Simulation summary

crystal & space group & case & method & remark & result \\
\hline
Ag2MgGeSeTe3 & Cm & - & PBEsol & - & lowest q = 0 optical phonon frequency ν_opt (minus sign if imaginary) 28.25 cm⁻¹ \\
B20 NiSi & P213 & -2.4% uniaxial strain along [001] & PET-MAD-S 1.6 (machine-learned potential) & - & lowest q = 0 optical phonon frequency ν_opt (minus sign if imaginary) 96.42 cm⁻¹ \\
Zn5STe4 & R3m & +2.25% [11-20]/[0001] shear strain & r²SCAN & - & lowest q = 0 optical phonon frequency ν_opt (minus sign if imaginary) 31.27 cm⁻¹ \\
barium gallium indium sulfide (BaGaInS4) & P4/nbm & in the unit cell of SrGaInS4 & r²SCAN & - & lowest q = 0 optical phonon frequency ν_opt (minus sign if imaginary) 41.14 cm⁻¹; average high-frequency dielectric constant 5.137; long-wavelength refractive index n∞ averaged over polarisation directions 2.267; optical anisotropy Δn (ne − no) 0.254 \\
CuAu-ordered CuAlSe2 & - & under uniaxial strain of +1.6% in the [110] direction & r2SCAN+D3(BJ) & - & lowest q = 0 optical phonon frequency ν_opt (minus sign if imaginary) 49.79 cm⁻¹ \\
Al4S4TeSe & Cm & -4.5% isotropic strain within the (100) plane & rVV10 & - & lowest q = 0 optical phonon frequency ν_opt (minus sign if imaginary) 35.76 cm⁻¹ \\
rubidium lithium bismuth antimonide (Rb4Li2BiSb) & Amm2 & under uniaxial strain of +1.5% in the [001] direction & HSE06 & - & lowest q = 0 optical phonon frequency ν_opt (minus sign if imaginary) 41.93 cm⁻¹ \\
Zn4SSe2Te & Cmmm & - & r²SCAN & - & lowest q = 0 optical phonon frequency ν_opt (minus sign if imaginary) -92.15 cm⁻¹ \\
cesium rubidium copper phosphide (Cs3RbCu2P2) & Pm & -3.6% isotropic strain within the (100) plane & r²SCAN & - & lowest q = 0 optical phonon frequency ν_opt (minus sign if imaginary) 41.34 cm⁻¹ \\
GeSnO4 & Cc & - & PBEsol & - & lowest q = 0 optical phonon frequency ν_opt (minus sign if imaginary) 19.48 cm⁻¹; average high-frequency dielectric constant 2.964; long-wavelength refractive index n∞ averaged over polarisation directions 1.722 \\
silver indium gallium oxide (Ag2InGaO4) & P-6m2 & - & PET-MAD-S 1.6 (machine-learned potential) & - & lowest q = 0 optical phonon frequency ν_opt (minus sign if imaginary) 14.51 cm⁻¹; mean phonon thermal conductivity κph at a temperature of 300 K 10.77 W m⁻¹ K⁻¹; κL perpendicular to c at 300 K 9.623 W m⁻¹ K⁻¹; κL along the c axis at 300 K 13.06 W m⁻¹ K⁻¹; average lattice thermal conductivity of the isotopically pure crystal at 300 K 10.82 W m⁻¹ K⁻¹ \\
lead selenide (PbSe) & P6_3/mmc & - & PBEsol & doubtful: differences from other cells or methods may come from unequal k-meshes, smearings or other settings & lowest q = 0 optical phonon frequency ν_opt (minus sign if imaginary) 24.68 cm⁻¹ \\
magnesium iron nickel carbide (MgFeNi2C) & P4/mmm & -1.5% strain along the [100] axis, no transverse cell relaxation & MACE-MPA-0 (machine-learned potential) & - & lowest q = 0 optical phonon frequency ν_opt (minus sign if imaginary) 101.8 cm⁻¹ \\
Cu2Ga2STe3 & C2 & +3.6% shear strain between [100] and [010] & PBEsol & - & lowest q = 0 optical phonon frequency ν_opt (minus sign if imaginary) 59.51 cm⁻¹ \\
HgAlSF & P3m1 & - & rVV10 & - & lowest q = 0 optical phonon frequency ν_opt (minus sign if imaginary) 25.68 cm⁻¹ \\
magnesium zinc selenide (Mg3Zn2Se5) & I-4m2 & - & r2SCAN+D3(BJ) & - & lowest q = 0 optical phonon frequency ν_opt (minus sign if imaginary) 45.86 cm⁻¹; average high-frequency dielectric constant 5.002; long-wavelength refractive index n∞ averaged over polarisation directions 2.236; optical anisotropy Δn (ne − no) -0.032 \\
Ta2NiIrPt2Zn2 & C222 & +0.8% isotropic strain within the (001) plane & PBEsol & - & lowest q = 0 optical phonon frequency ν_opt (minus sign if imaginary) 65.12 cm⁻¹ \\
Ti2NbC2Si & P-6m2 & - & PET-MAD-S 1.6 (machine-learned potential) & - & lowest q = 0 optical phonon frequency ν_opt (minus sign if imaginary) 88.24 cm⁻¹ \\
magnesium cadmium oxide (Mg3CdO4) & Cmmm & - & PBEsol & - & lowest q = 0 optical phonon frequency ν_opt (minus sign if imaginary) 150.2 cm⁻¹; average high-frequency dielectric constant 3.862; mean phonon thermal conductivity κph at a temperature of 300 K 8.354 W m⁻¹ K⁻¹; average lattice thermal conductivity of the isotopically pure crystal at 300 K 8.566 W m⁻¹ K⁻¹; long-wavelength refractive index n∞ averaged over polarisation directions 1.965 \\
YTeH & C2/m & - & rVV10 & - & lowest q = 0 optical phonon frequency ν_opt (minus sign if imaginary) 33.30 cm⁻¹ \\
scandium cobalt boride (ScCo3B2) & P6/mmm & under uniaxial strain of +1% in the [11-20] direction & PBEsol & - & lowest q = 0 optical phonon frequency ν_opt (minus sign if imaginary) 160.8 cm⁻¹ \\
magnesium mercury sulfide (MgHgS2) & I4_1/amd & - & LDA & - & lowest q = 0 optical phonon frequency ν_opt (minus sign if imaginary) 47.26 cm⁻¹ \\
MnRe3Ga4Si4 & I4mm & +1.5% uniaxial strain along [110] & PBEsol & - & lowest q = 0 optical phonon frequency ν_opt (minus sign if imaginary) 103.5 cm⁻¹ \\
K2CdSiS3Te & Cm & in the unit cell of Ag2CdSiS3Te & PET-MAD-S 1.6 (machine-learned potential) & - & lowest q = 0 optical phonon frequency ν_opt (minus sign if imaginary) -39.48 cm⁻¹ \\